{"formula": "SnSi₂CGe₂(11-20) surface", "sg": "P3m1, No. 156", "case": "5.6 Å thick", "xc": "DFT-r2SCAN", "remark": "doubtful: it includes the strain energy of another functional's geometry", "surface energy σ [J m-2]": 1.21}